Task: estimate the MEAM (force field) result for Mn<sub>2</sub>FeCo in I4/mmm.
Answer: shear modulus (VRH average) 53.92 GPa, VRH Young's modulus 146.3 GPa, elastic stiffness coefficient c<sub>11</sub> 222.2 GPa, elastic stiffness coefficient c<sub>12</sub> 158.6 GPa, elastic stiffness coefficient c<sub>13</sub> 145.7 GPa and elastic stiffness coefficient c<sub>33</sub> 194.4 GPa

Q: What does PET-OMAD-S (machine-learned potential) give for Y<sub>4</sub>Au<sub>4</sub>Si<sub>3</sub>Ge in Cm?
A: The shear modulus (VRH average) is 46.48 GPa, the VRH Young's modulus is 120.1 GPa, the highest Γ-point phonon frequency of the simulation cell is 336.4 cm-1, the enthalpy of mixing ΔH<sub>mix</sub> from the P63mc end members YAuSi and YAuGe is 3.200 meV per atom, the Poisson's ratio (Voigt–Reuss–Hill average) is 0.292 and the longitudinal wave velocity of the polycrystalline aggregate is 4.184 km/s.

Task: estimate the SevenNet-0 (machine-learned potential) result for BaAgF6 in C2/m (remark: doubtful).
Answer: shear modulus (VRH average) 13.46 GPa, VRH Young's modulus 37.11 GPa, elastic stiffness coefficient c<sub>11</sub> 70.24 GPa, elastic stiffness coefficient c<sub>12</sub> 39.68 GPa, elastic stiffness coefficient c<sub>13</sub> 34.79 GPa and elastic stiffness coefficient c<sub>33</sub> 102.1 GPa

Q: What does PET-OMat-S (machine-learned potential) give for CdIn2SnAs3P in Cm?
A: The shear modulus (VRH average) is 25.23 GPa, the VRH Young's modulus is 64.73 GPa, the highest Γ-point phonon frequency of the simulation cell is 299.1 cm-1, the enthalpy of mixing ΔH<sub>mix</sub> from the I-42m end members CdIn<sub>2</sub>SnAs<sub>4</sub> and CdIn<sub>2</sub>SnP<sub>4</sub> is 2.732 meV per atom, the Poisson's ratio (Voigt–Reuss–Hill average) is 0.283 and the longitudinal wave velocity of the polycrystalline aggregate is 4.015 km/s.

Q: What does PET-OMat-S (machine-learned potential) give for Co<sub>5</sub>Cu<sub>2</sub> in C2/m?
A: The shear modulus (VRH average) is 79.12 GPa, the VRH Young's modulus is 206.6 GPa, the Poisson's ratio (Voigt–Reuss–Hill average) is 0.305, the longitudinal wave velocity of the polycrystalline aggregate is 5.606 km/s, the polycrystalline shear wave velocity is 2.966 km/s and the elastic Debye temperature θ<sub>D</sub> is 442.2 K.

Q: What does SevenNet-0 (machine-learned potential) give for BaRh<sub>2</sub>GaAs in I4mm?
A: The shear modulus (VRH average) is 18.40 GPa, the VRH Young's modulus is 49.46 GPa, the elastic stiffness coefficient c<sub>11</sub> is 98.65 GPa, the elastic stiffness coefficient c<sub>12</sub> is 49.91 GPa, the elastic stiffness coefficient c<sub>13</sub> is 46.78 GPa and the elastic stiffness coefficient c<sub>33</sub> is 46.77 GPa.

Task: estimate the MACE-MPA-0 (machine-learned potential) result for Sc<sub>2</sub>PdCuAl<sub>4</sub> in Amm2.
Answer: shear modulus (VRH average) 54.78 GPa, VRH Young's modulus 138.8 GPa, Poisson's ratio (Voigt–Reuss–Hill average) 0.267, longitudinal wave velocity of the polycrystalline aggregate 6.184 km/s, polycrystalline shear wave velocity 3.489 km/s and elastic Debye temperature θ<sub>D</sub> 449.7 K

Task: estimate the PET-OMat-S (machine-learned potential) result for Zr5Ti4Ir4 in I4/m.
Answer: shear modulus (VRH average) 33.93 GPa, VRH Young's modulus 94.37 GPa, elastic stiffness coefficient c<sub>11</sub> 174.9 GPa, elastic stiffness coefficient c<sub>12</sub> 142.4 GPa, elastic stiffness coefficient c<sub>13</sub> 118.2 GPa and elastic stiffness coefficient c<sub>33</sub> 187.8 GPa

Q: What does EAM (force field) give for TaW<sub>5</sub>Pt<sub>2</sub> in P-4m2?
A: The shear modulus (VRH average) is 116.8 GPa, the VRH Young's modulus is 306.2 GPa, the highest Γ-point phonon frequency of the simulation cell is 273.1 cm-1, the enthalpy of mixing ΔH<sub>mix</sub> from the Pm-3n end members W<sub>3</sub>Pt and Ta<sub>3</sub>Pt is -9.798 meV per atom, the Poisson's ratio (Voigt–Reuss–Hill average) is 0.311 and the longitudinal wave velocity of the polycrystalline aggregate is 4.805 km/s.

Task: estimate the MACE-MPA-0 (machine-learned potential) result for Hf4CrN3 in P63/mmc.
Answer: shear modulus (VRH average) 101.6 GPa, VRH Young's modulus 260.0 GPa, elastic stiffness coefficient c<sub>11</sub> 372.2 GPa, elastic stiffness coefficient c<sub>12</sub> 156.6 GPa, elastic stiffness coefficient c<sub>13</sub> 118.8 GPa and elastic stiffness coefficient c<sub>33</sub> 266.4 GPa

Q: What does PET-OMat-S (machine-learned potential) give for Ti<sub>3</sub>FeIr<sub>2</sub> in P4/mmm?
A: The shear modulus (VRH average) is 74.71 GPa, the VRH Young's modulus is 199.2 GPa, the elastic stiffness coefficient c<sub>11</sub> is 327.7 GPa, the elastic stiffness coefficient c<sub>12</sub> is 107.0 GPa, the elastic stiffness coefficient c<sub>13</sub> is 158.2 GPa and the elastic stiffness coefficient c<sub>33</sub> is 293.5 GPa.

Task: estimate the SevenNet-0 (machine-learned potential) result for Ti4CoGe3 in I4/mcm.
Answer: shear modulus (VRH average) 36.83 GPa, VRH Young's modulus 101.8 GPa, elastic stiffness coefficient c<sub>11</sub> 218.1 GPa, elastic stiffness coefficient c<sub>12</sub> 137.2 GPa, elastic stiffness coefficient c<sub>13</sub> 90.61 GPa and elastic stiffness coefficient c<sub>33</sub> 227.8 GPa